Relaxed structures from a DFT study of Rh(hfac)(CO)2 adsorbed on Rh(111) precovered with 7.6 O per nm²

They can include metastable forms and reference structures, such as a clean host or a free molecule. Learned potentials proposed many of the starting structures, and made any amorphous part.

A slab (C7F6HO16Rh101), relaxed in rev-vdW-DF2 with the first 50 atoms held:
131
Lattice="13.4753 0 0 -6.7377 11.67 0 0 0 25" pbc="T T F"
Rh 0 1.556 6
Rh 2.695 1.556 6
Rh 5.39 1.556 6
Rh 8.085 1.556 6
Rh 10.78 1.556 6
Rh -1.347 3.89 6
Rh 1.348 3.89 6
Rh 4.043 3.89 6
Rh 6.738 3.89 6
Rh 9.433 3.89 6
Rh -2.695 6.224 6
Rh 0 6.224 6
Rh 2.695 6.224 6
Rh 5.39 6.224 6
Rh 8.085 6.224 6
Rh -4.043 8.558 6
Rh -1.347 8.558 6
Rh 1.348 8.558 6
Rh 4.043 8.558 6
Rh 6.738 8.558 6
Rh -5.39 10.892 6
Rh -2.695 10.892 6
Rh 0 10.892 6
Rh 2.695 10.892 6
Rh 5.39 10.892 6
Rh 1.348 0.778 8.2
Rh 4.043 0.778 8.2
Rh 6.738 0.778 8.2
Rh 9.433 0.778 8.2
Rh 12.128 0.778 8.2
Rh 0 3.112 8.2
Rh 2.695 3.112 8.2
Rh 5.39 3.112 8.2
Rh 8.085 3.112 8.2
Rh 10.78 3.112 8.2
Rh -1.347 5.446 8.2
Rh 1.348 5.446 8.2
Rh 4.043 5.446 8.2
Rh 6.738 5.446 8.2
Rh 9.433 5.446 8.2
Rh -2.695 7.78 8.2
Rh 0 7.78 8.2
Rh 2.695 7.78 8.2
Rh 5.39 7.78 8.2
Rh 8.085 7.78 8.2
Rh -4.043 10.114 8.2
Rh -1.347 10.114 8.2
Rh 1.348 10.114 8.2
Rh 4.043 10.114 8.2
Rh 6.738 10.114 8.2
Rh 2.693 0.001 10.346
Rh 6.74 2.34 10.344
Rh 0.007 4.668 10.33
Rh -1.343 7.006 10.322
Rh 1.36 11.665 10.35
Rh 5.387 0.008 10.391
Rh 1.353 2.31 10.383
Rh 4.036 2.333 10.404
Rh 9.429 2.338 10.385
Rh 12.116 2.347 10.36
Rh 2.688 4.654 10.374
Rh 5.391 4.674 10.378
Rh 8.075 4.677 10.364
Rh 10.775 4.667 10.409
Rh 1.346 7.001 10.367
Rh 4.033 7.011 10.354
Rh 6.736 6.993 10.379
Rh 9.435 6.991 10.373
Rh -2.712 9.348 10.362
Rh -0.009 9.34 10.368
Rh 2.701 9.321 10.356
Rh 5.408 9.348 10.384
Rh 8.077 9.338 10.404
Rh -6.732 11.666 10.417
Rh 4.034 11.669 10.362
Rh 1.352 3.873 12.548
Rh -1.361 8.603 12.537
Rh -2.723 10.918 12.5
Rh 8.142 1.518 12.582
Rh -0.015 1.565 12.64
Rh 5.412 1.571 12.65
Rh 10.715 1.597 12.612
Rh 9.427 3.845 12.573
Rh 3.986 3.868 12.631
Rh 2.594 6.238 12.58
Rh 0.042 6.257 12.594
Rh 1.308 8.473 12.576
Rh 4.015 8.542 12.639
Rh -4.043 8.574 12.631
Rh 6.77 8.563 12.648
Rh -0.065 10.847 12.634
Rh 5.389 10.918 12.643
Rh 2.692 1.536 12.732
Rh -1.36 3.917 12.698
Rh 6.75 3.922 12.69
Rh -2.65 6.239 12.665
Rh 5.337 6.208 12.658
Rh 8.096 6.167 12.69
Rh -5.396 10.909 12.743
Rh 2.644 10.863 12.665
O 6.818 0.777 13.828
O 12.023 0.852 13.847
O 3.864 5.463 13.838
O 5.384 7.776 13.843
O -2.61 7.876 13.842
O 1.257 9.96 13.846
O 4.021 10.118 13.842
O 0.076 3.148 13.851
O 5.357 3.128 13.868
O 8.209 4.576 13.918
O -1.248 5.516 13.866
O 8.109 7.774 13.874
C 2.581 1.826 14.671
C -5.683 10.892 14.688
Rh -3.739 11.501 14.825
O 2.424 2.607 15.525
O 7.032 10.671 15.547
O 4.683 0.531 15.751
O -3.493 9.717 15.789
C -1.197 11.469 16.338
C -2.413 9.348 16.352
F 6.78 1.844 16.524
F -3.506 7.218 16.501
F 1.174 11.642 16.541
F -1.32 7.242 16.563
C -1.258 10.096 16.585
C 6.758 0.567 16.913
C -2.442 7.907 16.918
H -0.415 9.617 17.08
F 6.696 0.536 18.269
F -2.475 7.965 18.273

A slab (C7F6HO16Rh101), relaxed in rev-vdW-DF2 with the first 50 atoms held:
131
Lattice="13.4753 0 0 -6.7377 11.67 0 0 0 25" pbc="T T F"
Rh 0 1.556 6
Rh 2.695 1.556 6
Rh 5.39 1.556 6
Rh 8.085 1.556 6
Rh 10.78 1.556 6
Rh -1.347 3.89 6
Rh 1.348 3.89 6
Rh 4.043 3.89 6
Rh 6.738 3.89 6
Rh 9.433 3.89 6
Rh -2.695 6.224 6
Rh 0 6.224 6
Rh 2.695 6.224 6
Rh 5.39 6.224 6
Rh 8.085 6.224 6
Rh -4.043 8.558 6
Rh -1.347 8.558 6
Rh 1.348 8.558 6
Rh 4.043 8.558 6
Rh 6.738 8.558 6
Rh -5.39 10.892 6
Rh -2.695 10.892 6
Rh 0 10.892 6
Rh 2.695 10.892 6
Rh 5.39 10.892 6
Rh 1.348 0.778 8.2
Rh 4.043 0.778 8.2
Rh 6.738 0.778 8.2
Rh 9.433 0.778 8.2
Rh 12.128 0.778 8.2
Rh 0 3.112 8.2
Rh 2.695 3.112 8.2
Rh 5.39 3.112 8.2
Rh 8.085 3.112 8.2
Rh 10.78 3.112 8.2
Rh -1.347 5.446 8.2
Rh 1.348 5.446 8.2
Rh 4.043 5.446 8.2
Rh 6.738 5.446 8.2
Rh 9.433 5.446 8.2
Rh -2.695 7.78 8.2
Rh 0 7.78 8.2
Rh 2.695 7.78 8.2
Rh 5.39 7.78 8.2
Rh 8.085 7.78 8.2
Rh -4.043 10.114 8.2
Rh -1.347 10.114 8.2
Rh 1.348 10.114 8.2
Rh 4.043 10.114 8.2
Rh 6.738 10.114 8.2
Rh 10.776 0.002 10.347
Rh 4.043 2.34 10.343
Rh 12.121 2.337 10.328
Rh -0.006 4.674 10.349
Rh 8.086 4.666 10.328
Rh 1.341 7.003 10.338
Rh 8.077 9.333 10.329
Rh 2.699 0.01 10.42
Rh 5.396 0.017 10.368
Rh 8.085 0 10.367
Rh 1.35 2.327 10.405
Rh 6.739 2.323 10.372
Rh 9.431 2.337 10.402
Rh 2.693 4.662 10.388
Rh 5.392 4.66 10.38
Rh 10.779 4.666 10.406
Rh -4.03 7.009 10.362
Rh -1.349 7.006 10.367
Rh 4.041 6.995 10.384
Rh 6.749 6.994 10.373
Rh -2.689 9.337 10.356
Rh 0.007 9.337 10.4
Rh 2.702 9.341 10.365
Rh 5.392 9.332 10.397
Rh -6.729 11.667 10.396
Rh 4.083 3.893 12.492
Rh 1.375 8.536 12.542
Rh -4.058 8.575 12.549
Rh 8.097 1.533 12.636
Rh 10.792 1.578 12.583
Rh -1.359 3.873 12.581
Rh 1.358 3.869 12.645
Rh 6.73 3.881 12.591
Rh 5.468 6.143 12.571
Rh 8.136 6.197 12.563
Rh -5.371 10.855 12.569
Rh -2.654 10.882 12.556
Rh 2.661 10.903 12.637
Rh 0.043 1.525 12.651
Rh 2.714 1.501 12.717
Rh 5.364 1.578 12.749
Rh 9.466 3.864 12.69
Rh -2.664 6.241 12.651
Rh -0.043 6.247 12.662
Rh 2.722 6.175 12.655
Rh 6.812 8.531 12.677
Rh -1.345 8.561 12.662
Rh 0.012 10.877 12.663
Rh 5.398 10.908 12.654
Rh 4.098 8.508 12.779
O 12.088 0.823 13.848
O -0.047 3.124 13.835
O 8.016 3.11 13.867
O 1.334 5.442 13.853
O 9.421 5.497 13.87
O -1.358 7.022 13.936
O 5.533 7.598 13.886
O 2.601 7.764 13.854
O -5.267 9.374 13.89
O -1.401 10.137 13.896
O 4.033 10.16 13.867
O 1.353 11.668 13.912
C 2.595 1.198 14.657
C 5.517 1.423 14.699
Rh 3.945 2.721 14.796
O 2.088 0.568 15.502
O 6.075 0.934 15.601
O 5.29 4.041 15.618
O 2.437 3.68 15.791
F 7.191 5.896 15.826
C 4.965 5.12 16.216
C 2.539 4.83 16.323
F 0.147 4.735 16.441
C 3.692 5.598 16.515
F 1.086 6.699 16.635
C 6.191 5.915 16.724
C 1.216 5.383 16.909
H 3.596 6.571 16.991
F 5.882 7.197 16.994
F 6.639 5.339 17.864
F 1.244 5.241 18.259

A slab (C7F6HO16Rh101), relaxed in rev-vdW-DF2 with the first 50 atoms held:
131
Lattice="13.4753 0 0 -6.7377 11.67 0 0 0 25" pbc="T T F"
Rh 0 1.556 6
Rh 2.695 1.556 6
Rh 5.39 1.556 6
Rh 8.085 1.556 6
Rh 10.78 1.556 6
Rh -1.347 3.89 6
Rh 1.348 3.89 6
Rh 4.043 3.89 6
Rh 6.738 3.89 6
Rh 9.433 3.89 6
Rh -2.695 6.224 6
Rh 0 6.224 6
Rh 2.695 6.224 6
Rh 5.39 6.224 6
Rh 8.085 6.224 6
Rh -4.043 8.558 6
Rh -1.347 8.558 6
Rh 1.348 8.558 6
Rh 4.043 8.558 6
Rh 6.738 8.558 6
Rh -5.39 10.892 6
Rh -2.695 10.892 6
Rh 0 10.892 6
Rh 2.695 10.892 6
Rh 5.39 10.892 6
Rh 1.348 0.778 8.2
Rh 4.043 0.778 8.2
Rh 6.738 0.778 8.2
Rh 9.433 0.778 8.2
Rh 12.128 0.778 8.2
Rh 0 3.112 8.2
Rh 2.695 3.112 8.2
Rh 5.39 3.112 8.2
Rh 8.085 3.112 8.2
Rh 10.78 3.112 8.2
Rh -1.347 5.446 8.2
Rh 1.348 5.446 8.2
Rh 4.043 5.446 8.2
Rh 6.738 5.446 8.2
Rh 9.433 5.446 8.2
Rh -2.695 7.78 8.2
Rh 0 7.78 8.2
Rh 2.695 7.78 8.2
Rh 5.39 7.78 8.2
Rh 8.085 7.78 8.2
Rh -4.043 10.114 8.2
Rh -1.347 10.114 8.2
Rh 1.348 10.114 8.2
Rh 4.043 10.114 8.2
Rh 6.738 10.114 8.2
Rh 2.691 0.007 10.348
Rh 8.075 0.011 10.349
Rh -0.004 4.665 10.339
Rh 9.429 7.001 10.344
Rh -0.02 9.331 10.346
Rh 5.401 9.345 10.347
Rh 0.014 0.002 10.407
Rh 5.381 0.006 10.373
Rh 1.355 2.327 10.429
Rh 4.03 2.341 10.383
Rh 6.741 2.324 10.362
Rh 9.446 2.344 10.382
Rh 12.114 2.329 10.364
Rh 2.691 4.655 10.384
Rh 5.398 4.663 10.351
Rh 8.077 4.672 10.388
Rh 10.78 4.664 10.392
Rh -1.346 6.98 10.363
Rh 1.356 7.009 10.37
Rh 4.038 7.007 10.367
Rh 6.736 6.997 10.397
Rh -2.715 9.34 10.362
Rh 2.698 9.346 10.368
Rh 8.081 9.338 10.407
Rh 4.037 11.659 10.372
Rh -1.348 8.557 12.511
Rh 1.32 8.576 12.546
Rh 4.035 8.58 12.549
Rh -2.681 10.913 12.489
Rh 5.393 1.504 12.581
Rh 8.055 1.524 12.634
Rh -0.006 1.553 12.647
Rh -1.361 3.901 12.606
Rh 9.504 3.881 12.632
Rh 5.387 6.203 12.551
Rh 0.018 6.278 12.558
Rh 6.69 8.563 12.633
Rh 2.627 10.846 12.648
Rh 5.401 10.839 12.64
Rh -0.084 10.88 12.584
Rh 10.776 1.54 12.668
Rh 2.674 1.569 12.741
Rh 1.345 3.919 12.678
Rh 4.01 3.879 12.655
Rh 6.725 3.906 12.666
Rh -2.594 6.213 12.683
Rh 8.053 6.22 12.701
Rh 2.7 6.317 12.658
Rh -4.032 8.565 12.684
Rh -5.349 10.917 12.737
O 5.356 3 13.844
O 8.104 3.117 13.819
O 9.404 0.74 13.852
O 12.143 0.728 13.867
O -0.069 3.156 13.859
O 9.488 5.428 13.859
O 4.099 5.522 13.852
O 1.286 5.56 13.859
O -2.547 7.838 13.865
O 8.022 7.826 13.883
O 5.276 9.258 13.9
O 1.187 10.047 13.862
C 2.64 1.807 14.688
C -5.617 10.929 14.694
Rh -3.661 11.484 14.805
O 4.852 0.397 15.647
O 2.476 2.559 15.566
O 7.108 10.736 15.566
O -3.501 9.689 15.782
F 7.282 1.341 15.979
C -1.079 11.282 16.249
C -2.444 9.256 16.334
F -3.663 7.2 16.501
C -1.238 9.93 16.543
F -1.48 7.086 16.571
C 6.923 0.328 16.777
C -2.56 7.824 16.914
F 1.225 11.148 16.891
H -0.423 9.404 17.034
F 6.655 0.83 18.008
F -2.592 7.901 18.269

A slab (C7F6HO16Rh101), relaxed in rev-vdW-DF2 with the first 50 atoms held:
131
Lattice="13.4753 0 0 -6.7377 11.67 0 0 0 25" pbc="T T F"
Rh 0 1.556 6
Rh 2.695 1.556 6
Rh 5.39 1.556 6
Rh 8.085 1.556 6
Rh 10.78 1.556 6
Rh -1.347 3.89 6
Rh 1.348 3.89 6
Rh 4.043 3.89 6
Rh 6.738 3.89 6
Rh 9.433 3.89 6
Rh -2.695 6.224 6
Rh 0 6.224 6
Rh 2.695 6.224 6
Rh 5.39 6.224 6
Rh 8.085 6.224 6
Rh -4.043 8.558 6
Rh -1.347 8.558 6
Rh 1.348 8.558 6
Rh 4.043 8.558 6
Rh 6.738 8.558 6
Rh -5.39 10.892 6
Rh -2.695 10.892 6
Rh 0 10.892 6
Rh 2.695 10.892 6
Rh 5.39 10.892 6
Rh 1.348 0.778 8.2
Rh 4.043 0.778 8.2
Rh 6.738 0.778 8.2
Rh 9.433 0.778 8.2
Rh 12.128 0.778 8.2
Rh 0 3.112 8.2
Rh 2.695 3.112 8.2
Rh 5.39 3.112 8.2
Rh 8.085 3.112 8.2
Rh 10.78 3.112 8.2
Rh -1.347 5.446 8.2
Rh 1.348 5.446 8.2
Rh 4.043 5.446 8.2
Rh 6.738 5.446 8.2
Rh 9.433 5.446 8.2
Rh -2.695 7.78 8.2
Rh 0 7.78 8.2
Rh 2.695 7.78 8.2
Rh 5.39 7.78 8.2
Rh 8.085 7.78 8.2
Rh -4.043 10.114 8.2
Rh -1.347 10.114 8.2
Rh 1.348 10.114 8.2
Rh 4.043 10.114 8.2
Rh 6.738 10.114 8.2
Rh 4.035 2.334 10.337
Rh 5.383 4.664 10.348
Rh -5.386 9.343 10.323
Rh 2.699 9.338 10.341
Rh 0.008 0.017 10.363
Rh 2.693 0.021 10.414
Rh 5.381 0.013 10.371
Rh -1.351 2.343 10.358
Rh 1.34 2.337 10.407
Rh 6.724 2.323 10.401
Rh 9.434 2.319 10.362
Rh -2.688 4.666 10.358
Rh -0.011 4.667 10.369
Rh 2.683 4.656 10.378
Rh 8.093 4.664 10.367
Rh -1.341 7.011 10.377
Rh 1.346 6.999 10.389
Rh 4.044 6.999 10.363
Rh 6.735 7.011 10.371
Rh 9.438 6.984 10.368
Rh -2.709 9.337 10.355
Rh 0.009 9.339 10.354
Rh 5.38 9.334 10.421
Rh 1.335 11.666 10.352
Rh 4.042 11.664 10.42
Rh 4.039 3.841 12.479
Rh 6.768 3.88 12.54
Rh -2.68 6.261 12.542
Rh -4.013 8.524 12.548
Rh 8.061 1.579 12.55
Rh 10.741 1.58 12.645
Rh 9.414 3.871 12.553
Rh 2.756 6.203 12.591
Rh 5.416 6.195 12.623
Rh -1.345 8.6 12.565
Rh 1.342 8.574 12.567
Rh -5.342 10.878 12.582
Rh -2.729 10.854 12.585
Rh 5.41 10.864 12.646
Rh 2.705 1.498 12.716
Rh 0.021 1.569 12.659
Rh 1.366 3.914 12.656
Rh 8.167 6.166 12.664
Rh -0.008 6.33 12.699
Rh 4.07 8.543 12.679
Rh 6.782 8.553 12.667
Rh -0.056 10.899 12.66
Rh 2.713 10.893 12.657
Rh 5.385 1.622 12.769
Rh -1.364 3.937 13.005
O 8.083 0.108 13.814
O 12.089 0.749 13.837
O 2.636 9.295 13.848
O 0.151 3.044 13.935
O 10.544 3.111 13.937
O 6.761 5.348 13.856
O 1.403 5.53 13.86
O -1.451 5.696 13.943
O 4.097 6.947 13.889
O 8.221 7.777 13.856
O -1.438 10.073 13.886
O 6.826 10.139 13.857
C 2.601 1.162 14.651
C 5.529 1.394 14.71
Rh 3.941 2.683 14.817
O 2.114 0.514 15.494
O 6.08 0.887 15.606
O 2.433 3.654 15.79
O 5.294 3.905 15.754
F 6.259 6.978 16.311
C 2.557 4.766 16.396
C 4.994 4.965 16.388
F 0.162 4.726 16.454
F 7.361 5.132 16.72
C 3.726 5.471 16.677
F 1.144 6.666 16.677
C 6.206 5.771 16.919
C 1.233 5.346 16.951
H 3.65 6.419 17.208
F 6.062 5.989 18.25
F 1.221 5.204 18.301

A slab (C7F6HO16Rh101), relaxed in rev-vdW-DF2 with the first 50 atoms held:
131
Lattice="13.4753 0 0 -6.7377 11.67 0 0 0 25" pbc="T T F"
Rh 0 1.556 6
Rh 2.695 1.556 6
Rh 5.39 1.556 6
Rh 8.085 1.556 6
Rh 10.78 1.556 6
Rh -1.347 3.89 6
Rh 1.348 3.89 6
Rh 4.043 3.89 6
Rh 6.738 3.89 6
Rh 9.433 3.89 6
Rh -2.695 6.224 6
Rh 0 6.224 6
Rh 2.695 6.224 6
Rh 5.39 6.224 6
Rh 8.085 6.224 6
Rh -4.043 8.558 6
Rh -1.347 8.558 6
Rh 1.348 8.558 6
Rh 4.043 8.558 6
Rh 6.738 8.558 6
Rh -5.39 10.892 6
Rh -2.695 10.892 6
Rh 0 10.892 6
Rh 2.695 10.892 6
Rh 5.39 10.892 6
Rh 1.348 0.778 8.2
Rh 4.043 0.778 8.2
Rh 6.738 0.778 8.2
Rh 9.433 0.778 8.2
Rh 12.128 0.778 8.2
Rh 0 3.112 8.2
Rh 2.695 3.112 8.2
Rh 5.39 3.112 8.2
Rh 8.085 3.112 8.2
Rh 10.78 3.112 8.2
Rh -1.347 5.446 8.2
Rh 1.348 5.446 8.2
Rh 4.043 5.446 8.2
Rh 6.738 5.446 8.2
Rh 9.433 5.446 8.2
Rh -2.695 7.78 8.2
Rh 0 7.78 8.2
Rh 2.695 7.78 8.2
Rh 5.39 7.78 8.2
Rh 8.085 7.78 8.2
Rh -4.043 10.114 8.2
Rh -1.347 10.114 8.2
Rh 1.348 10.114 8.2
Rh 4.043 10.114 8.2
Rh 6.738 10.114 8.2
Rh 4.046 2.333 10.312
Rh 9.437 2.338 10.329
Rh 8.089 4.681 10.338
Rh 5.381 9.337 10.337
Rh 0.006 0.009 10.374
Rh 2.689 0 10.375
Rh 5.384 0.001 10.39
Rh 8.073 0.013 10.366
Rh 1.357 2.343 10.369
Rh 6.739 2.339 10.414
Rh 12.117 2.332 10.35
Rh -2.696 4.673 10.38
Rh -0.007 4.68 10.361
Rh 2.699 4.656 10.374
Rh 5.395 4.669 10.407
Rh -1.345 6.988 10.367
Rh 1.354 7.016 10.365
Rh 4.032 6.99 10.381
Rh 6.735 7.017 10.368
Rh 9.42 7.006 10.392
Rh -2.69 9.326 10.361
Rh -0.013 9.338 10.361
Rh 2.687 9.345 10.397
Rh 8.081 9.33 10.391
Rh 4.043 11.652 10.366
Rh 10.817 1.528 12.534
Rh 0.005 1.581 12.544
Rh 5.386 1.506 12.594
Rh 2.708 1.572 12.586
Rh 4.055 3.83 12.583
Rh -1.421 3.883 12.604
Rh 9.486 3.906 12.599
Rh -2.723 6.131 12.6
Rh 2.713 6.178 12.573
Rh 8.059 6.261 12.6
Rh 3.995 8.535 12.577
Rh -2.653 10.871 12.576
Rh -0.055 10.928 12.606
Rh 2.764 10.871 12.644
Rh 5.399 10.932 12.563
Rh 8.086 1.566 12.677
Rh 1.338 3.865 12.655
Rh 6.76 3.9 12.661
Rh 0.007 6.185 12.688
Rh 5.315 6.196 12.668
Rh -4.103 8.53 12.679
Rh -1.378 8.533 12.678
Rh 1.376 8.571 12.654
Rh 6.712 8.589 12.71
Rh -5.38 10.976 12.651
O -2.763 7.631 13.848
O -3.972 10.189 13.845
O 1.289 10.189 13.834
O 9.575 0.801 13.884
O 4.069 2.3 13.857
O -0.115 3.059 13.851
O 8.174 3.154 13.853
O 1.458 5.433 13.874
O 6.753 5.495 13.852
O 0.012 7.782 13.855
O 5.256 7.805 13.87
O 6.668 10.229 13.864
F 0.782 0.76 15.741
F 8.773 5.082 16.038
F -2.624 5.69 16.306
O 3.131 9.176 16.329
C 3.007 10.315 16.341
O 6.584 0.206 16.429
C 7.726 0.304 16.416
Rh 9.575 0.498 16.368
O 11.613 0.694 16.398
C 12.239 1.798 16.492
O 9.38 2.531 16.534
C -1.757 3.092 16.521
F 0.973 2.76 16.601
C 10.346 3.355 16.552
H -1.064 3.928 16.556
C 0.286 1.603 16.671
C 9.899 4.825 16.721
F 0.515 1.057 17.888
F 9.661 5.068 18.033

A slab (C7F6HO16Rh101), relaxed in rev-vdW-DF2 with the first 50 atoms held:
131
Lattice="13.4753 0 0 -6.7377 11.67 0 0 0 25" pbc="T T F"
Rh 0 1.556 6
Rh 2.695 1.556 6
Rh 5.39 1.556 6
Rh 8.085 1.556 6
Rh 10.78 1.556 6
Rh -1.348 3.89 6
Rh 1.348 3.89 6
Rh 4.043 3.89 6
Rh 6.738 3.89 6
Rh 9.433 3.89 6
Rh -2.695 6.224 6
Rh 0 6.224 6
Rh 2.695 6.224 6
Rh 5.39 6.224 6
Rh 8.085 6.224 6
Rh -4.043 8.558 6
Rh -1.348 8.558 6
Rh 1.348 8.558 6
Rh 4.043 8.558 6
Rh 6.738 8.558 6
Rh -5.39 10.892 6
Rh -2.695 10.892 6
Rh 0 10.892 6
Rh 2.695 10.892 6
Rh 5.39 10.892 6
Rh 1.348 0.778 8.2
Rh 4.043 0.778 8.2
Rh 6.738 0.778 8.2
Rh 9.433 0.778 8.2
Rh 12.128 0.778 8.2
Rh 0 3.112 8.2
Rh 2.695 3.112 8.2
Rh 5.39 3.112 8.2
Rh 8.085 3.112 8.2
Rh 10.78 3.112 8.2
Rh -1.348 5.446 8.2
Rh 1.348 5.446 8.2
Rh 4.043 5.446 8.2
Rh 6.738 5.446 8.2
Rh 9.433 5.446 8.2
Rh -2.695 7.78 8.2
Rh 0 7.78 8.2
Rh 2.695 7.78 8.2
Rh 5.39 7.78 8.2
Rh 8.085 7.78 8.2
Rh -4.043 10.114 8.2
Rh -1.348 10.114 8.2
Rh 1.348 10.114 8.2
Rh 4.043 10.114 8.2
Rh 6.738 10.114 8.2
Rh 4.047 2.333 10.312
Rh 9.437 2.337 10.33
Rh 8.089 4.68 10.337
Rh 5.381 9.337 10.336
Rh 0.006 0.009 10.374
Rh 2.689 0 10.375
Rh 5.385 0.001 10.389
Rh 8.074 0.012 10.366
Rh 1.357 2.342 10.369
Rh 6.74 2.338 10.414
Rh 12.117 2.332 10.35
Rh -2.695 4.672 10.379
Rh -0.007 4.68 10.36
Rh 2.7 4.655 10.373
Rh 5.396 4.668 10.407
Rh -1.345 6.987 10.366
Rh 1.355 7.016 10.364
Rh 4.032 6.989 10.38
Rh 6.735 7.016 10.367
Rh 9.421 7.005 10.391
Rh -2.69 9.326 10.361
Rh -0.013 9.338 10.36
Rh 2.688 9.344 10.396
Rh 8.081 9.329 10.39
Rh 4.044 11.652 10.366
Rh 10.817 1.526 12.537
Rh 0.005 1.58 12.544
Rh 5.388 1.506 12.594
Rh 2.709 1.571 12.585
Rh 4.056 3.829 12.583
Rh -1.42 3.883 12.603
Rh 9.488 3.906 12.598
Rh -2.721 6.131 12.598
Rh 2.714 6.177 12.573
Rh 8.06 6.26 12.599
Rh 3.997 8.534 12.575
Rh -2.653 10.871 12.576
Rh -0.055 10.927 12.605
Rh 2.765 10.87 12.642
Rh 5.4 10.931 12.563
Rh -5.38 10.976 12.65
Rh 8.088 1.565 12.681
Rh 1.339 3.865 12.655
Rh 6.763 3.899 12.663
Rh 0.008 6.185 12.687
Rh 5.318 6.194 12.668
Rh -4.101 8.53 12.678
Rh -1.376 8.533 12.676
Rh 1.377 8.568 12.651
Rh 6.713 8.588 12.709
O -0.116 3.06 13.85
O -2.76 7.632 13.846
O -3.971 10.189 13.844
O 1.291 10.184 13.831
O 9.575 0.794 13.886
O 4.07 2.299 13.856
O 8.181 3.156 13.856
O 1.459 5.433 13.873
O 6.757 5.495 13.853
O 0.013 7.782 13.854
O 5.258 7.804 13.868
O 6.669 10.228 13.864
F 0.817 0.772 15.717
F -2.871 5.529 16.099
F 8.546 4.831 16.294
O 3.246 9.011 16.26
C 3.102 10.148 16.294
C 7.774 0.067 16.431
Rh 9.614 0.323 16.357
O 11.645 0.591 16.374
C 12.231 1.716 16.477
C 11.661 2.99 16.515
H -1.154 3.852 16.55
O -0.102 11.606 16.47
O 9.346 2.342 16.558
F 0.925 2.762 16.614
C 10.279 3.201 16.564
C 0.283 1.578 16.659
C 9.793 4.657 16.745
F 0.528 1.018 17.867
F 9.817 4.973 18.064

A slab (O12Rh100), relaxed in rev-vdW-DF2 with the first 50 atoms held:
112
Lattice="13.4753 0 0 -6.7377 11.67 0 0 0 25" pbc="T T F"
Rh 0 1.556 6
Rh 2.695 1.556 6
Rh 5.39 1.556 6
Rh 8.085 1.556 6
Rh 10.78 1.556 6
Rh -1.347 3.89 6
Rh 1.348 3.89 6
Rh 4.043 3.89 6
Rh 6.738 3.89 6
Rh 9.433 3.89 6
Rh -2.695 6.224 6
Rh 0 6.224 6
Rh 2.695 6.224 6
Rh 5.39 6.224 6
Rh 8.085 6.224 6
Rh -4.043 8.558 6
Rh -1.347 8.558 6
Rh 1.348 8.558 6
Rh 4.043 8.558 6
Rh 6.738 8.558 6
Rh -5.39 10.892 6
Rh -2.695 10.892 6
Rh 0 10.892 6
Rh 2.695 10.892 6
Rh 5.39 10.892 6
Rh 1.348 0.778 8.2
Rh 4.043 0.778 8.2
Rh 6.738 0.778 8.2
Rh 9.433 0.778 8.2
Rh 12.128 0.778 8.2
Rh 0 3.112 8.2
Rh 2.695 3.112 8.2
Rh 5.39 3.112 8.2
Rh 8.085 3.112 8.2
Rh 10.78 3.112 8.2
Rh -1.347 5.446 8.2
Rh 1.348 5.446 8.2
Rh 4.043 5.446 8.2
Rh 6.738 5.446 8.2
Rh 9.433 5.446 8.2
Rh -2.695 7.78 8.2
Rh 0 7.78 8.2
Rh 2.695 7.78 8.2
Rh 5.39 7.78 8.2
Rh 8.085 7.78 8.2
Rh -4.043 10.114 8.2
Rh -1.347 10.114 8.2
Rh 1.348 10.114 8.2
Rh 4.043 10.114 8.2
Rh 6.738 10.114 8.2
Rh 4.043 2.335 10.338
Rh 6.749 2.332 10.35
Rh 12.117 2.337 10.331
Rh 8.091 4.671 10.33
Rh 1.341 7.007 10.344
Rh 8.075 9.329 10.33
Rh -1.337 11.666 10.339
Rh 8.088 0.001 10.369
Rh 10.775 0.002 10.352
Rh 1.336 2.336 10.389
Rh 9.431 2.339 10.406
Rh -2.695 4.669 10.411
Rh -0.009 4.677 10.354
Rh 2.688 4.674 10.383
Rh 5.397 4.677 10.374
Rh -4.03 7.01 10.367
Rh -1.348 7.005 10.373
Rh 4.041 6.999 10.387
Rh 6.749 6.999 10.379
Rh -2.687 9.33 10.359
Rh 0.007 9.337 10.401
Rh 2.703 9.343 10.369
Rh 5.391 9.335 10.397
Rh -6.734 11.667 10.399
Rh -4.044 11.656 10.377
Rh 2.742 1.532 12.52
Rh 5.335 1.592 12.506
Rh 4.094 3.873 12.51
Rh 1.372 8.544 12.549
Rh -4.053 8.588 12.546
Rh 8.072 1.531 12.645
Rh 10.791 1.585 12.588
Rh -1.353 3.873 12.584
Rh 6.706 3.87 12.594
Rh 5.468 6.142 12.584
Rh 8.133 6.201 12.568
Rh -5.34 10.902 12.587
Rh -2.662 10.934 12.568
Rh 0.072 1.529 12.669
Rh 1.398 3.856 12.665
Rh 9.459 3.864 12.697
Rh -2.662 6.246 12.652
Rh -0.031 6.242 12.676
Rh 2.719 6.165 12.67
Rh -1.344 8.574 12.663
Rh 6.819 8.552 12.671
Rh 0.003 10.902 12.67
Rh 2.64 10.918 12.655
Rh 5.4 10.919 12.651
Rh 4.098 8.516 12.772
O 12.099 0.831 13.847
O -0.032 3.131 13.839
O 2.605 7.769 13.846
O 8.058 0.019 13.943
O 7.989 3.11 13.869
O 1.345 5.42 13.871
O 9.417 5.498 13.871
O -1.356 7.03 13.932
O 5.541 7.618 13.873
O -5.262 9.41 13.88
O -1.418 10.17 13.891
O 4.028 10.171 13.859
